Within PET-OMat-S (machine-learned potential), the (111) face of diamond-cubic Ge (Fd-3m, No. 227) (H-capped slab of thickness 13.1 Å) is found to have a γ (relative to bulk and molecular H2) of 0.227 J/m².